Crystal  Space group  System  lab value  Method  Remark  Result
free-standing α-Al2O3(11-20) slab (corundum, R-3c) with 6 cation layers  -  Miller indices referred to a 4.8 × 4.8 × 13.0 Å cell, 4 H2O adsorbed per 36 Å² surface cell on each side  -  r2SCAN+rVV10  this method missed its lab check  surface energy σ (mean of both faces, relative to the crystal and free H2O at 0 K) -0.5 J/m2; ΔE per adsorbed H2O with respect to the clean film (negative when adsorption is favored) -1.677 eV
substrate-free GeO2 film (tetragonal rutile, P42/mnm) with (110) orientation and 4 layers of cations  -  clean slab with optimized in-plane lattice vectors, areas as cleaved  -  r2SCAN on r2SCAN+rVV10 geometries  not checked against measurements  surface energy σ (mean of both faces) 1.1 J/m2; relative energy E_rel (bulk P42/mnm rutile = 0) 310.7 meV per cation; vacuum-level difference ΔE_vac between the two sides (absolute value) 0.00 eV
ZrSi2(0 2 1) slab  Cmcm  outer planes as cut: Zr/Zr/Si/Si at depths of 0.0/0.3/0.9/1.3 Å, axes: 3.7 × 14.8 × 3.7 Å  -  rev-vdW-DF2  not checked against measurements  surface energy σ (at mid-range chemical potentials) 2.7 J/m2; surface energy σ (Si-poor limit) 2.6 J/m2; surface energy σ (Si-rich limit) 2.7 J/m2
free-standing (110) slab of polar orthorhombic (Pca21) Hf0.5Zr0.5O2 with 8 cation layers  -  polar c axis, layer-by-layer Hf/Zr ordering, no adsorbates  -  LDA on r2SCAN+rVV10 geometries  not checked against measurements  surface energy σ (mean of both faces) 1.8 J/m2; energy with respect to the bulk monoclinic (P21/c) phase 556.3 meV per cation; energy of the uncleaved crystal above the bulk monoclinic phase (space group P21/c) 43.9 meV per cation; vacuum-level difference ΔE_vac between the two sides (absolute value) 0.01 eV
slab model of the antipolar orthorhombic Pbca HfO2 (100) surface (free-standing, 6 cation layers)  -  Miller indices referred to a 10.0 × 5.2 × 5.0 Å cell, 1 H2O adsorbed per 26 Å² surface cell on each side  -  r2SCAN on r2SCAN+rVV10 geometries  the same calculation in r2SCAN+rVV10 missed its lab check  surface energy σ (mean of both faces, relative to the crystal and free H2O at 0 K) 0.9 J/m2; ΔE per adsorbed H2O with respect to the clean film (negative when adsorption is favored) -1.989 eV
freestanding (111)-oriented monoclinic ZrO2 (P21/c) thin film with a thickness of 10 cation layers  -  nothing adsorbed on either face  -  one-shot HSE06 on r2SCAN+rVV10 orbitals and geometries  not checked against measurements  surface energy σ (mean of both faces) 1.2 J/m2; energy with respect to the bulk monoclinic (P21/c) phase 191.5 meV per cation
NiSi(1 1 0) slab  Pnma  outer planes as cut: Si/Ni2/Si/Si at depths of 0.0/0.5/1.0/1.4 Å, axes: 5.2 × 3.4 × 5.6 Å  -  r2SCAN+rVV10//rev-vdW-DF2  not checked against measurements  surface energy σ 2.2 J/m2
Al  Fm-3m  (465) surface, unreconstructed, vicinal to (111)  Al (Fm-3m): mean surface energy = 0.98 J/m² (solid-vapor surface)  PBEsol  not checked against measurements  surface energy σ 1.1 J/m2
substrate-free SnO2 film (tetragonal rutile, P42/mnm) with (110) orientation and 4 layers of cations  -  2×1 periodicity, 2 × (oxygen exchanged for NH) on each of the two faces per 43 Å² cell  -  one-shot HSE06 on r2SCAN+rVV10 orbitals and geometries  not checked against measurements  surface energy σ (mean of both faces, relative to the crystal and free NH3 and H2O at 0 K) 1.4 J/m2; energy relative to the bulk rutile (P42/mnm) phase and free NH3 and H2O at 0 K 453.7 meV per cation; energy of reaction of the bare film with NH3 to release H2O, per O replaced by NH (exothermic if negative) 0.184 eV
NbAl3(2 1 3) slab  I4/mmm  outer planes as cut: Al/Al/Al/Nb at depths of 0.0/0.4/0.7/1.1 Å, axes: 3.8 × 3.8 × 8.6 Å  -  RPBE//rev-vdW-DF2  not checked against measurements  surface energy σ (at mid-range chemical potentials) 1.7 J/m2
a free-standing (001) film of 6 cation layers cut from β (C2/m) Ga2O3  -  indexed on a 12.2 × 3.0 × 5.8 Å cell, 2×1 cell, with 2 NH3 taken up on each face per 37 Å² cell  -  r2SCAN on r2SCAN+rVV10 geometries  not checked against measurements  surface energy σ (mean of both faces, relative to the crystal and free NH3 at 0 K) 0.2 J/m2; energy relative to the bulk β (C2/m) phase and free NH3 at 0 K 31.2 meV per cation; ΔE per adsorbed NH3 with respect to the clean film (negative when adsorption is favored) -1.689 eV
a free-standing (001) film of 7 cation layers cut from brookite (Pbca) TiO2  -  indexed on a 9.2 × 5.4 × 5.1 Å cell, bare  -  r2SCAN on r2SCAN+rVV10 geometries  not checked against measurements  surface energy σ (mean of both faces) 1.1 J/m2; vacuum-level difference ΔE_vac between the two sides (absolute value) 0.00 eV
free-standing (0001) film of 10 cation layers cut from layered hexagonal (P63/mmc) GaN  -  Miller indices referred to a 3.3 × 3.3 × 4.7 Å cell, clean surface  -  r2SCAN on r2SCAN+rVV10 geometries  not checked against measurements  surface energy σ (mean of both faces) 0.4 J/m2; total energy minus that of bulk wurtzite (B4, P63mc) 546.7 meV per cation; energy of the crystal that it was cut from relative to the bulk wurtzite (P63mc) phase 498.2 meV per cation; vacuum-level difference ΔE_vac between the two sides (absolute value) 0.01 eV
(100)-cut slab of B1-AlN (Fm-3m) with 5 cationic layers and vacuum on both sides  -  nothing adsorbed on either face  -  one-shot HSE06 on r2SCAN+rVV10 orbitals and geometries  not checked against measurements  surface energy σ (mean of both faces) 1.5 J/m2; total energy minus that of bulk wurtzite (B4, P63mc) 616.2 meV per cation; energy of the crystal that it was cut from relative to the bulk wurtzite (P63mc) phase 314.4 meV per cation
TiSi(1 0 1) slab  Pnma  outer planes as cut: TiSi/Ti/Ti/TiSi at depths of 0.0/1.0/1.4/2.4 Å, axes: 6.5 × 3.6 × 5.0 Å  -  r2SCAN+rVV10//rev-vdW-DF2  not checked against measurements  surface energy σ (at mid-range chemical potentials) 3.1 J/m2